DFT results

calcium aluminum tantalum oxide CaAlTaO5 (#15), (001) face, terminated by a half layer of CaAlO over O
functional: r2SCAN
surface energy γ: 1.32 J m-2

AsTeSe (C2/m), (11-2) surface, ending in AsTeSe over AsTeSe
functional: r2SCAN+rVV10
surface energy γ: 0.27 J m-2